DFT results

DFT (PBE) predicts that Ca2Cd2O3S (space group P4/mmm) (remark: doubtful: so small a gap may close between the k-points) has a calculated Eg of 0.02 eV.
DFT (PBEsol) gives Re₃SnC (space group Pm3̄m) (remark: without LO-TO splitting) a highest Γ-point phonon frequency of 620 cm-1.
rSCAN gives In₄PAs₃ (space group Cm) a formation energy of -0.38 eV per atom.
optB88-vdW gives CuBiTeCl₂ (space group Cmcm) (remark: doubtful) an orientationally averaged effective hole mass (harmonic average) of 1.226 m₀.
RPBE gives WRu₂ (space group P3̄m1) (on the lattice of WMo2) a density of states within about 0.2 eV of the Fermi energy of 1.008 states/eV per atom and a ⟨vF⟩ of 3.445 10⁵ m/s.
PBE+D3(BJ) predicts that W₂Mo₂S₃Se₅ (space group P3m1) (-3% biaxial strain in the (0001) plane) has an electron effective mass m* of 0.46 m₀.
r2SCAN meta-GGA gives Cu4Mg4AsP3 (space group P-43m) an electron effective mass m* of 0.37 m₀.
B3LYP predicts that CdZnO₂ (space group R3m) (+2% uniaxial strain along [0001]) has a calculated direct band gap of 1.655 eV.